Computed values

| Compound | Space group | System | Functional | Remark | Result |
|---|---|---|---|---|---|
| Cd5Sn | R32 | -1% biaxial strain in the (0001) plane | DFT-PBEsol | doubtful | strain energy Es 3.506 meV atom⁻¹ |
| spinel MgRh2O4 | - | - | DFT-PBE | - | electron effective mass m* 0.61 m0 |
| ilmenite-type MnGeO3 | R-3, No. 148 | pressure: 15 GPa | DFT-PBEsol | - | magnetic moment per atom 0.00 μB/atom |
| Nb2VN3 | Immm, No. 71 | pressure: 4.5 GPa | BLYP | - | magnetic moment per atom 0.24 μB/atom |
| ordered CuGa0.5Al0.5O2 | P-3m1, No. 164 | +1.2% isotropic strain within the (0001) plane | SevenNet-l3i5 (machine-learned potential) | - | atomic volume 11.0 Å3/atom |
| Ni3Au4 | Cm, No. 8 | alternating spin-up and spin-down (010) planes | DFT (LDA) | doubtful: a label or description may not fit the structure that was computed | density of states within about 0.4 eV of the Fermi energy 1.257 states/eV per atom; maximum atom-resolved spin moment 0.376 Bohr magnetons |
| ZrSn2SSe5 | P3m1, No. 156 | - | DFT (LDA) | doubtful: the gap is so narrow that the bands may be inverted | directionally averaged hole effective mass (harmonic mean) 0.531 m0 |
| Nb2Al2CN3 | Cmmm | - | DFT-PBEsol | - | theoretical density 6.144 g/cc; mean nearest-neighbour distance 2.112 Å; unit cell dimension a 6.012 Å; b-axis lattice constant 8.807 Å; c 3.000 Å; mean bond length between the Al site and its 6 nearest neighbours 2.150 Å |
| Sn2CSe6 | C222 | - | SevenNet-l3i5 (machine-learned potential) | doubtful: it relaxed to a cell whose proportions differ from the given one's by over 8%; without LO-TO splitting | highest-frequency Γ mode without LO–TO splitting 629 1/cm |
| AsI3 | - | sheet | DFT (r2SCAN) | - | calculated energy gap 2.47 eV |
| SbCoO3 | R3, No. 146 | - | DFT-PBE | - | magnetic moment per atom 0.00 μB/atom |
| zinc-blende SiGe | F-43m | +1% uniaxial strain along [111] | GW (G0W0 from PBE) | - | calculated direct gap Eg,dir 2.337 eV |